First-principles data

r²SCAN+rVV10 run on Cl5CuRb4 (No. 12) finished: calculated band gap = 3.8 eV
r²SCAN+rVV10 run on Re4Se5Te3 (No. 1) finished: calculated band gap = 0.9 eV